Computed values

formula & symmetry & system & theory & remark & energy of formation [eV] \\
\hline
NbRhCo4 & F-43m & neutral cobalt on the rhodium site, 24-atom cell, from the pure elements & PBEsol & - & 0.61 \\
Na4NiTeO6 & P-1 & neutral oxygen-site vacancy (site 3 of 6), 48-atom cell, from the pure elements & HSE06 & - & 3.20 \\
AuCu6Sn5 & P-6m2 & neutral copper-site vacancy (site 3 of 3), 36-atom cell, from the pure elements & HSE06 & doubtful: it includes the strain energy of another functional's geometry & 0.14 \\
ordered Ge1.5Si5.5C & P1 & neutral silicon-site vacancy (site 6 of 11), 32-atom cell, from the pure elements & PBEsol & doubtful: it relaxed to a cell whose proportions differ from the given one's by over 8% & 1.27 \\
InCoTiSe3 & P21/m & neutral indium self-interstitial, 36-atom cell, from the pure elements & PET-OMat-S (machine-learned potential) & - & 0.44 \\
In3N2P & Cc & neutral N-on-P antisite, 36-atom cell, from the pure elements & r²SCAN+D3(BJ) & - & 0.52 \\
Pt7Ag & Fm-3m & neutral platinum on the silver site, 32-atom cell, Ag-rich & TM & doubtful: it includes the strain energy of another functional's geometry & 0.36 \\
NbCuAl2 & P4/mmm & neutral aluminum-site vacancy, 32-atom cell, from the pure elements & PBEsol & - & 2.70 \\
NbPt12Zn3 & P4/mmm & neutral platinum on the zinc site (site 2 of 2), 32-atom cell, from the pure elements & PBEsol & - & 1.50 \\
GeSi6C6Sn & Cm & neutral silicon-site vacancy (site 4 of 6), 42-atom cell, from the pure elements & r²SCAN+SOC & doubtful: it includes the strain energy of another functional's geometry & 5.72 \\
InAu2Bi & Pmmn & neutral Au-on-Bi antisite, 32-atom cell, from the pure elements & r²SCAN+rVV10 & - & 0.48 \\
Rb5AgSb2 & R-3m & neutral rubidium-site vacancy (next to 8 Rb and 6 Sb), 32-atom cell, from the pure elements & r²SCAN & - & 0.91 \\
Ta4MoCr & P4/mmm & neutral molybdenum-site vacancy, 24-atom cell, from the pure elements & r²SCAN & - & 2.88 \\
In2Ga4BP7 & Cm & neutral gallium on the indium site (site 1 of 2), 28-atom cell, from the pure elements & r²SCAN & - & -0.44 \\
sodium orthothioborate (Na3BS3) & C2/c & neutral boron-site vacancy, 28-atom cell, from the pure elements & PBEsol & - & 2.63 \\
BaCaAu2As2 & P-3m1 & neutral calcium on the barium site, 24-atom cell, from the pure elements & PBEsol & - & 0.51 \\
Mg3Cd3S4Te2 & Pm & neutral Mg vacancy (site 1 of 3), 24-atom cell, from the pure elements & optB88-vdW & doubtful: it includes the strain energy of another functional's geometry & 4.60 \\
MnRh2In & P4/mmm & neutral Mn-on-In antisite, under -1% of biaxial strain in the (001) plane, 32-atom cell, from the pure elements & PBEsol & - & 0.73 \\
PtGaGe & F-43m & neutral gallium-site vacancy, 24-atom cell, from the pure elements & LDA & doubtful: it includes the strain energy of another functional's geometry & 1.82 \\
In8PAs3Sb4 & Pm & neutral arsenic on the indium site (site 8 of 8), 32-atom cell, from the pure elements & PBEsol & - & 1.42 \\
MgY2Rh & P4/mmm & neutral He interstitial, 32-atom cell, from the pure elements & r²SCAN+SOC & doubtful: it includes the strain energy of another functional's geometry & 1.83 \\
Zr6RhAs2 & P31m & neutral nitrogen in an interstitial position, 27-atom cell, from the pure elements & r²SCAN & - & -1.67 \\
FrRuF6 & R-3m & neutral fluorine self-interstitial, 24-atom cell, from the pure elements & r²SCAN & - & 0.88 \\
CsRbHOCl & Cm & neutral hydrogen-site vacancy, 30-atom cell, from the pure elements & PBEsol & - & 3.10 \\